DFT results

low-density non-crystalline InGaZnO4 (mass density 5.53 g/cm³), Ga atom (bonded to 4 O at 1.81 to 1.88 Å) (the lower in coupling of 2 such), defect-free, quenched sample 8; HSE06 on r2SCAN geometries (remark: such values missed their lab check; a learned potential made the glass; the sign means little, as η is near 1); quadrupole coupling C_Q of ⁷¹Ga: -12.3 MHz